In₂RbCsTe₄ (space group C2), Se at the Te position (site 2 of 2), site fraction 1/16 / GGA-PBEsol / a-axis length 8.923 Å / unit-cell edge length b 12.00 Å / cell parameter along the c axis 7.104 Å / mean dopant-site bond length (CN = 2) 2.622 Å / relative change in volume per atom -0.759 %